DFT results

crystal; space group; theory; result
Cs3Rb2BaI6 (cesium rubidium barium iodide); C2/m; r2SCAN+rVV10; enthalpy of formation -1.68 eV per atom
La2PdAg intermetallic; Amm2; r2SCAN; "occupation n_5d per La atom 2.1; DOS-weighted average of E − E_F over occupied La 5d states -1.80 eV; occupation n_4f per La atom 0.1; DOS-weighted average of E − E_F over occupied La 4f states -1.89 eV; occupation n_4d per Pd atom 9.3; DOS-weighted average of E − E_F over occupied Pd 4d states -3.17 eV"